Computed values

r2SCAN meta-GGA run on Pd3Ge2O5 (space group Cmmm) finished: total magnetic moment per atom = 0.00 μ_B/atom
r2SCAN meta-GGA run on Ca4O3 (space group P4/mmm, No. 123) finished: total magnetic moment per atom = 0.00 μ_B/atom
HSE06+D3 run on PtSb2S4 (space group P4/ncc, No. 130) finished: total magnetic moment per atom = 0.00 μ_B/atom
r2SCAN meta-GGA run on TiMnCo4Ge2 (space group R-3m, No. 166), (01-18) face finished: E_vac − E_F = 4.47 eV
r2SCAN meta-GGA run on FePd6AlB (space group P4, No. 75), (2 0 1) face finished: surface formation energy = 1.68 J/m²
r2SCAN meta-GGA run on Na2RaSiO4 (space group I-42m, No. 121) finished: volume per atom = 14.7 Å³/atom
r2SCAN+U run on ZnNiCoScO5 (space group P3m1, No. 156) (remark: the magnetic order is undecided) finished: total magnetic moment per atom = 0.00 μ_B/atom
r2SCAN meta-GGA run on AlSi6 (space group P-3m1, No. 164) finished: total magnetic moment per atom = 0.00 μ_B/atom
r2SCAN meta-GGA run on YbZnCl5 (space group P-1, No. 2) finished: volumetric mass density = 3.12 g cm⁻³, cohesive energy of the solid = 3.33 eV per atom
r2SCAN meta-GGA run on SrPtAs2O5 (space group P2_1/c, No. 14) finished: volumetric mass density = 5.97 g cm⁻³, energy above the convex hull of competing phases = 77 meV per atom, cohesive energy of the solid = 4.73 eV per atom
r2SCAN+U run on MgNiZrO4 (space group P2/c) finished: E_f = -2.83 eV per atom
r2SCAN+U run on Au2Ti2O5 (space group P-1), no spin finished: volumetric mass density = 7.81 g cm⁻³